Calculated properties

| formula | space group | case | theory | remark | EA [eV] |
|---|---|---|---|---|---|
| B7N4P3 | Cm, monoclinic | ultrathin sheet, thickness of 2 layers | HISS | doubtful | 2.99 |
| CdZnSe2 | Pmn21, orthorhombic | (100)-oriented surface, film thickness 4.1 Å | optPBE-vdW | - | 3.97 |